Simulation summary

crystal & case & method & remark & bond dissociation energy (BDE) at 0 K [eV] \\
\hline
gas-phase dissociation MoO2(NMe2)2 → MoO2(NMe2) + NMe2 & - & PBE0-D3(BJ)//ωB97X-D3(BJ) & not checked against measurements & 3.29 \\
the gas-phase dissociation HfCl4(NHMe2) → HfCl4 + HNMe2 & - & r²SCAN-D4//ωB97X-D3(BJ) & not checked against measurements & 1.07 \\
the gas-phase dissociation GaF(OH) → GaF + OH & - & B2GP-PLYP-D3(BJ)//ωB97X-D3(BJ) & not checked against measurements & 1.93 \\
reaction W(NH$_{3}$)(g) → W(g) + NH$_{3}$(g) & - & r²SCAN-D4//ωB97X-D3(BJ) & not checked against measurements; a ground state's spin is unsure & 0.62 \\
unimolecular decomposition of TiCl$_{3}$Br(g) to TiCl$_{3}$(g) and Br(g) & - & CCSD(T)//ωB97X-D3(BJ) & not checked against measurements; some of this molecule's thresholds have a large triples correction & 3.30 \\
gas-phase dissociation Nb(NtBu)(NEt2) → Nb(NtBu) + NEt2 & - & B2GP-PLYP-D3(BJ)//ωB97X-D3(BJ) & not checked against measurements; a ground state's spin is unsure & 3.46 \\
the gas-phase dissociation AlBr3(NHMe2) → AlBr3 + HNMe2 & - & CCSD(T)//ωB97X-D3(BJ) & not checked against measurements & 1.87 \\
gas-phase dissociation ZnEt(OH) → ZnEt + OH & - & r²SCAN-D4//ωB97X-D3(BJ) & not checked against measurements & 4.20 \\
the gas-phase dissociation As(OMe)2 → As(OMe) + OCH3 & - & CCSD(T)//ωB97X-D3(BJ) & not checked against measurements & 3.06 \\
gas-phase dissociation Hf(SiMe3)Cl3 → Hf(SiMe3)Cl2 + Cl & - & r²SCAN-D4//ωB97X-D3(BJ) & not checked against measurements & 5.57 \\
gas-phase dissociation WF5(SMe) → WF5 + SMe & - & r²SCAN-D4//ωB97X-D3(BJ) & not checked against measurements & 2.65 \\
gas-phase dissociation WCl5(NHMe) → WCl4(NHMe) + Cl & - & r²SCAN-D4//ωB97X-D3(BJ) & not checked against measurements & 2.32 \\
gas-phase dissociation GaF3(SMe2) → GaF2(SMe2) + F & - & ωB97M-V//ωB97X-D3(BJ) & not checked against measurements & 5.48 \\
gas-phase dissociation GaMe2(StBu) → GaMe(StBu) + CH3 & - & ωB97M-V//ωB97X-D3(BJ) & not checked against measurements & 3.16 \\
gas-phase dissociation Se(NH2)(NEtMe) → Se(NH2) + NEtMe & - & B2GP-PLYP-D3(BJ)//ωB97X-D3(BJ) & not checked against measurements & 1.91 \\
the gas-phase dissociation Rh(O)H2 → RhH2 + O & - & CCSD(T)//ωB97X-D3(BJ) & not checked against measurements; some of this molecule's thresholds have a large triples correction & 3.49 \\
cleavage of the IrCl2(OH)–Cl bond in gas-phase IrCl3(OH) & - & PBE0-D3(BJ)//ωB97X-D3(BJ) & not checked against measurements; a ground state's spin is unsure & 2.52 \\
gas-phase dissociation CH2C≡CH → CH2C + CH & parent molecule: propargyl radical & r²SCAN-D4//ωB97X-D3(BJ) & not checked against measurements & 7.25 \\
reaction MnCl(CO)(g) → MnCl(g) + CO(g) & - & CCSD(T)//ωB97X-D3(BJ) & not checked against measurements; spin-contaminated & 0.38 \\
the gas-phase dissociation V(SiH3)Cl3 → VCl3 + SiH3 & - & r²SCAN-D4//ωB97X-D3(BJ) & not checked against measurements & 1.50 \\
gas-phase dissociation TaCl3(OMe) → TaCl2(OMe) + Cl & - & PBE0-D3(BJ)//ωB97X-D3(BJ) & not checked against measurements & 4.35 \\
gas-phase dissociation TeH(SiMe3) → Te(SiMe3) + H & - & r²SCAN-D4//ωB97X-D3(BJ) & not checked against measurements & 2.70 \\
the gas-phase dissociation SiMe2(OSiH3) → SiMe2 + SiH3O & - & B2GP-PLYP-D3(BJ)//ωB97X-D3(BJ) & not checked against measurements & 4.67 \\
gas-phase dissociation ZrCl3(SMe) → ZrCl2(SMe) + Cl & - & r²SCAN-D4//ωB97X-D3(BJ) & not checked against measurements & 5.04 \\